Compound	Space group	System	Theory	Remark	Result
β-Ga2O3	C2/m	Ge on Ga's site next to Mg on Ga's site, in its lowest form at each charge	r2SCAN	not checked against measurements	lowest principal elastic dipole moment at charge 0 (positive sign: defect expands the lattice) 0.8 eV; intermediate eigenvalue of the elastic dipole tensor in charge state 0 (positive for lattice expansion) 1.7 eV; maximum eigenvalue of the elastic dipole tensor Pij for q = 0 (positive = expansive) 2.9 eV
Ga-Zn-O in the amorphous phase (Ga:Zn at. ratio 1:2)	-	Zn atom (with a share of the trapped electrons; neighbours O at 1.96 and 1.96 Å; nearest metal Zn at 2.37 Å; 4.57 Å from the defect) at interstitial H (charge -1; as a hydroxyl; nearest metals Zn at 2.4 Å, Zn at 2.4 Å, Ga at 2.5 Å, Zn at 2.9 Å and Zn at 3.1 Å)	LAK ΔSCF on r²SCAN geometries	not checked against measurements; a learned potential made the glass; metals trap two of the electrons, and in HSE06 such forms are almost never as stable as charge +1; includes a lasting rearrangement of the glass; without the cell's charged background, about 0.2 eV higher per unit of positive charge	core-electron binding energy shift ΔCEBE of Zn 2p from the Zn mean in the defect-free film 0.54 eV
NH2/H-terminated AlN(10-10) (one NH2 on each top-layer Al, one H on each top-layer N)	-	N atom (in CH6AlN2; bonded to H, N and Al; accepting 2 H bonds from N, donating an H bond to N) of the adsorbed product of the step N-AlMe2* + N2H4 → N-AlMe(NHNH2)* + CH4 (earlier: AlMe3 monomer binds at N-H and loses Me as CH4), coverage 1.08 per nm²	r²SCAN on r²SCAN+rVV10 geometries	the product may have lower forms	ground-state Bader charge of N -1.17 e; Q_Bader of N (final state, incl. core-hole charge) -1.03 e; ΔN_Bader of the adsorbate (core-hole state minus ground state, overestimates charge transfer) 0.19
interstitial B near the Si(001)/Si4O5N2 interface	-	0.5 Å into the amorphous Si4O5N2 from interface 2, bonded to 1 O + 2 Si at charge +1, bonded to 1 N + 1 O + 1 Si at charge -1	HSE06	one site in one model; includes a wider rearrangement of the stack; its depth differs with its charge; this method missed its lab check	effective correlation energy U (negative for negative-U behavior), charge state 0 -0.31 eV
m-Hf0.5Zr0.5O2 (-111) slab in vacuum (P21/c, 6 cation layers)	-	Hf and Zr in alternate planes, with 2 H2O taken up on each face, doped with 2 Y for Hf and 1 O vacancy per 44 Å² cell, dopants in the outermost cation layer at the face with the higher vacuum level before doping	PBEsol on r²SCAN+rVV10 geometries	the same calculation in r2SCAN+rVV10 missed its lab check	yttrium segregation energy with respect to the slab center (negative values favor segregation) -0.815 eV per Y
In-Ga-O in the amorphous phase (In:Ga at. ratio 1:2)	-	O atom (bonded to 1 In and 2 Ga; 3.79 Å from the defect) at an O vacancy with one H 3.4 Å away (charge +1; as H on metal; the missing O was bonded to 1 In and 3 Ga; the metals nearest to the vacant site are Ga at 1.8 Å, Ga at 2.0 Å, Ga at 2.2 Å, In at 2.7 Å and Ga at 3.3 Å)	LAK on r²SCAN geometries	such values missed their lab check; a learned potential made the glass; the sign means little, as η is near 1	oxygen-17 quadrupolar coupling C_Q -4.75 MHz
the reaction AlH(CH3)2* → Al(CH3)2* + H* on Al-terminated Al3Ta(110) precovered with 7.2 Br per nm²	-	1.4 nm² cell	rev-vdW-DF2	this method missed its lab check on clean surfaces' barriers; the layer has a lower arrangement that the search missed; the barrier may be too high, as the path starts above the reactants' lowest state; the saddle has no imaginary mode on a rigid slab; the surface itself rearranges; counts from the reactant's rearranged layer; the top may be too high, as its layer is in a higher form than the reactant's; may include a further rebuilding of the surface; it binds differently on the clean surface	transition-state destabilization relative to the clean surface, both energies referenced to the gas (positive = less stable) 1.22 eV
thermal ALD of CuAl2 on Al/Cu-terminated θ-CuAl2(101) from Cu(dmap)2, then AlH(CH3)2	-	doses: 10 Pa for 2 s then 100 Pa for 10 s, with 5 s purges, dmap: 1-dimethylamino-2-propoxide	a mean-field microkinetic model on r²SCAN+rVV10//rev-vdW-DF2 (worse than guessing on published processes)	this model missed its lab check; the precursor already loosens a ligand as it lands; the model has no sink for the precursor's carbon, so any that stays limits growth; saturation is unsure, as dense layers rebuild the surface; the cycles deposit an excess of the co-reactant's metal, off the film's composition, with solid C favoured; the co-reactant alone keeps depositing its own metal	net growth per cycle (GPC) of Al at 200 °C 98 atoms/nm²; net growth per cycle (GPC) of Cu at 200 °C 2.9 atoms/nm²
N-on-O substitution close to the Al2O3/GaN(0001) heterointerface	-	1.1 Å into the amorphous Al2O3 from interface 1, the Ga face, (0001), of GaN against Al2O3, at a site bonded to 2 Al + 1 Ga	TASK	one site in one model; the same calculation in HSE06 missed its lab check	(0/-1) charge transition level above the VBM of GaN 1.02 eV
bromine-doped cubic ZnS (space group F-43m), 1.56% S-site substitution, 4.0×10²⁰ cm⁻³	-	periodic array of neutral dopants, at the undoped r2SCAN lattice	r2SCAN	not checked against measurements	mean Δa/a0 (free cell) 0.286 %; ratio of linear lattice strain to dopant concentration, ε/N 7.17 Å^3; calculated strain-induced band-gap shift (dopant lattice strain only) -0.040 eV
amorphous Ga-Zn oxide (Ga:Zn = 2:1)	-	O atom (bonded to 2 Ga and 1 Zn; 3.88 Å from the defect) at an O vacancy with one H 3.6 Å away (charge -1; as H on metal; the missing O was bonded to 2 Ga and 1 Zn; the metals nearest to the vacant site are Ga at 1.5 Å, Ga at 1.6 Å, Zn at 2.1 Å, Ga at 3.2 Å and Ga at 3.2 Å)	r2SCAN	not checked against measurements; a learned potential made the glass; metals trap two of the electrons; includes a lasting rearrangement of the glass; without the cell's charged background, about 0.2 eV higher per unit of positive charge; with the core hole its sign may differ	initial-state ΔBE(O 1s) vs. the O mean in the defect-free film 0.09 eV; initial-state O 1s core-level binding energy shift relative to the same atom in the defect-free structure -0.17 eV
3C-SiC	-	H in an interstitial position complexed with O at the C position (H_i–O_C), 3C polytype, charge +1, C2v symmetry	r2SCAN	-	mean H–Si distance over 2 neighbors of the defect H atom in a 90-site cell with one k-point 1.614 Å; mean O–Si distance over 2 neighbors of the defect O atom in a 90-site cell with one k-point 1.702 Å; net spin magnetic moment 0 μB
MoSi2	I4/mmm	cleavage through a sheet of B on Si sites in the (001) plane, C11b structure, 2.44 B per nm² or 1 per 4 primitive cells of the plane, neutral cell, cut between atomic planes 1.33 Å apart, with Si outermost on both sides	r2SCAN	-	cohesive stress at a rigid separation of 0.25 Å 27.7 GPa; cohesive stress at a rigid separation of 0.45 Å 34.7 GPa; cohesive stress at a rigid separation of 0.57 Å 35.5 GPa; cohesive stress at a rigid separation of 0.65 Å 35.2 GPa; cohesive stress at a rigid separation of 0.9 Å 31.2 GPa; cohesive stress at a rigid separation of 1.4 Å 18.7 GPa
A-La2O3	-	O interstitial complexed with Ge at the La position (O_i–Ge_La), charge -1, C1 but nearly Cs symmetry, local vibrational mode: the 2nd highest of 5, mostly of atoms other than the defect's O	HSE06 at r²SCAN's lattice	its lab check passed, but had no case like this; the structure may be metastable in r2SCAN; the structure changed as it relaxed	harmonic frequency 686 cm^-1
(0001) face of bare titanium	-	ordered monolayer of the carboxylic acid C5H10O2 (R-COOH → RCOO* + ½ H2, R = butyl)	rev-vdW-DF2	this kind of calculation missed its lab check; r2SCAN+rVV10's magnetism here may be an artefact; at one density or more, a carboxylate has bent over, and binds through its carbon too; at one density or more, without spin, though the layer may be magnetic	optimal packing density among 3.85, 4.49 and 5.39 (lowest energy per molecule) 3.85 molecules/nm²
an N vacancy with added 2 H near the interface of Si3N4 on the polar faces of GaN	-	1.5 Å into the amorphous Si3N4 from interface 1, the Ga face, (0001), of GaN against Si3N4	HISS	one site in one model; the defect moves or rebonds away from this site; its rebonding leaves an atom further out short of a bond; not checked against measurements	Eb relative to 2 free H atoms (positive if bound), at fixed charge q = 0 5.20 eV
SiH3 at the Si-terminated (111) surface of CoSi2 precovered by 1.3 iPr-amd per nm²	-	1.49 nm² cell, iPr-amd: N,N'-diisopropylacetamidinate	r²SCAN+rVV10//rev-vdW-DF2	the same calculation in rev-vdW-DF2 missed its lab check on clean surfaces	formation energy with SiH4(g) and H2(g) as reference states -0.94 eV
OH-terminated α-cristobalite SiO2(101) with 4.9 single Si-OH groups per nm²	-	band of the O-C stretch of CH2 bonded to C and O (mixed with the C-C stretch of CH3 bonded to C; the 3rd highest in wavenumber of 3 such; one mode per cell) at the reacting site after the step O-H* + Hf(OEt)4 → O-Hf(OEt)3* + EtOH, 1.6 nm² cell	r²SCAN+rVV10	not checked against measurements; the product may have lower forms	integrated IR absorption intensity per cell, polarised along the surface normal 18 km/mol
monoclinic ZrO2	P21/c	Ge on Zr's site next to Nb on Zr's site, charge +1, atom: Ge with 6 O at 1.86 to 2.15 Å, part of the defect	r²SCAN ΔSCF	such values missed their lab check	Ge 2p binding energy minus that of germanium substituting for zirconium in charge state 0 0.14 eV; initial-state Ge 2p binding-energy shift with respect to the Ge_Zr defect with charge 0 0.15 eV; final-state screening term in ΔEB(Ge 2p) relative to Ge_Zr(q = 0) -0.01 eV
the gas-phase abstraction Al(C2H5)3 + H → Al(CH3CH)(C2H5)2 + H2	-	-	ωB97X-D3(BJ)	-	entropy of activation at 298 K and 1 bar (doublet pathway, from separated reactants) -83.7 J/(mol K); zero-point energy correction to the activation enthalpy from separated reactants (doublet pathway) -6.1 kJ/mol
β-Si3N4(0001) with 6.0 NH2 and 6.0 NH per nm²	-	reaction N-Ta(NH2)(NMe2)3* + NH3 → N-Ta(NH2)2(NMe2)2* + HNMe2 (co-reactant's ligand exchange; following N-H* + Ta(NMe2)5 → N-Ta(NMe2)4* + HNMe2 and then N-Ta(NMe2)4* + NH3 → N-Ta(NH2)(NMe2)3* + HNMe2; the grafted Ta is bonded to one NH of the surface), 1.50 nm² cell	RPBE//r²SCAN+rVV10	not checked against measurements	ΔE_ads of the pre-reaction complex (negative when bound) 0.18 eV; energy of reaction ΔEr (reactants and products both separated) -0.40 eV; final-state energy with the by-product desorbed, referenced to the isolated reactants (best site found) -0.53 eV; reaction energy from isolated reactants to adsorbed products (before desorption) 0.86 eV; volatile by-product desorption energy -1.26 eV
adsorbed IrCl(CO)3 on IrAl(110) (mixed Al/Ir termination, Cl precoverage 5.9 nm⁻²)	-	1.02 nm² cell	rev-vdW-DF2	this method missed its lab check on clean surfaces; the layer rearranges into a higher form than its reference, and a lower one may exist; an adsorbed state may be short-lived	energy of adsorption (negative = exothermic) -2.17 eV
Ru2Al3	I4/mmm	Os diffusion via vacancies, on Al's site, paired with a vacancy of Al	r2SCAN	-	q_Bader(Os) at the transition state -1.23 e; μ(Os) at the transition state 0.49 μB; relaxation volume ΔV_rel at the transition state -4.0 Å^3; nearest osmium-ruthenium distance at the transition state 2.52 Å; nearest osmium-aluminum distance at the transition state 2.56 Å
diamond (C)	-	substitutional Sn complexed with substitutional Be (Sn_C–Be_C), charge -1, spin 1/2, about C3v symmetry, nucleus: C with 4 C at 1.54 to 1.57 Å, 2.4 Å from the atom with the most spin, mean of 3 alike	r²SCAN on HSE06 geometries	-	spin-up minus spin-down electron count in the atom's Voronoi cell 0.010 electrons
FSG (SiOF) with 7 at.% F (modeled as Si36F8O68)	-	one HCl molecule, at one cell's bottleneck, in a ring of 10 Si and 10 O atoms, centred 1.74 Å from the nearest atom of the undisturbed glass, closest contact H to O 1.82 Å	PBE0-D3(BJ) on r²SCAN+rVV10 geometries	not checked against measurements; the glass is a bond-switching model	Ea for permeation (highest transition state on the easiest route through the glass vs. the free gas) 1.06 eV; migration energy Em (deepest site to the peak of the lowest-barrier path across the glass) 1.43 eV
Cu3Sn	Pmmn	(100) surface, D0a structure, axes b < c < a, 16.4 Å slab, relaxed in the 1×1 cell, cut between atomic planes 1.35 Å apart, with Cu and Sn outermost on one side and Cu on the other, on the side cut with Cu outermost, for the Cu atom 1.11 Å below the outermost atom	r2SCAN	-	vertical shift from the bulk lattice site (positive towards the vacuum) -0.01 Å; lateral displacement relative to the bulk-terminated position 0.22 Å; Bader charge -0.08 e; minimum Cu-Cu distance 2.409 Å
TaN	P-62m	Mo solute, rich limits set by the pure elements or spontaneous vacancies, ignoring other compounds	r2SCAN	this method missed its lab check; may not be converged with the cell's size; this route is in doubt	equilibrium Ea for Ta-vacancy-assisted diffusion from the ground-state site, Ta-rich 6.73 eV; equilibrium Ea for Ta-vacancy-assisted diffusion from the ground-state site, N-rich 4.03 eV
amorphous InGaZnO4 (cooled at 3 K/ps)	-	O atom (bonded to 1 In and 2 Ga; 3.52 Å from the defect) at an O vacancy (charge +2; the missing O was bonded to 2 Ga and 2 Zn; nearest metals Ga at 2.1 Å, Zn at 2.2 Å, Zn at 2.3 Å, Ga at 2.4 Å and In at 3.4 Å)	LAK on r²SCAN geometries	such values missed their lab check; a learned potential made the glass	oxygen-17 quadrupolar coupling C_Q 4.83 MHz
sapphire (Al2O3)	-	Zr at the Al position complexed with Zn at the Al position (Zr_Al–Zn_Al), charge +1, spin 1/2, about C1 symmetry, nucleus: Zr with 6 O at 1.96 to 2.19 Å, part of the defect, 4.28 Å from the atom with the most spin	r²SCAN on HSE06 geometries	-	quadrupolar coupling constant of ⁹¹Zr -32.8 MHz; spin-up minus spin-down electron count in the atom's Voronoi cell -0.001 electrons
a shorted capacitor of polar (Pca21) Hf0.5Zr0.5O2 (001) between Ti-ended TiN(111) electrodes	-	8 cation planes thick, ordered alloy, rock-salt TiN strained to fit the film, abrupt single-domain model, polarization counted from cubic fluorite, with Ru in place of the metal of the electrode's first plane at its top interface, polarized away from the top interface	TASK on r²SCAN+rVV10 geometries	the same calculation in HSE06 missed its lab check; the film became distorted at an interface	conduction-band offset from the electrode Fermi level (P away from the interface) 1.65 eV; n-type SBH (polarization into the interface) 0.49 eV; p-type Schottky barrier with polarisation pointing away from the interface 3.65 eV; hole SBH at the interface on the head side of the polarization vector 4.81 eV
In2O3 in the amorphous state	-	O atom (bonded to 4 In; 3.34 Å from the defect) at interstitial H (charge -1; as a hydroxyl; nearest metals In at 2.6 Å, In at 2.7 Å, In at 2.7 Å, In at 2.9 Å and In at 2.9 Å)	LAK on r²SCAN geometries	such values missed their lab check; a learned potential made the glass; metals trap two of the electrons, and in HSE06 such forms are almost never as stable as charge +1; includes a lasting rearrangement of the glass	oxygen-17 quadrupolar coupling C_Q 2.09 MHz
3-atom Sb cluster on TiN(111) terminated by a complete F layer at the positions of the next N layer	-	lowest form found, unreacted with the surface	r²SCAN+rVV10	this method missed its lab check; an idealized termination	mean adsorption energy per atom relative to free atoms (positive = exothermic) 1.87 eV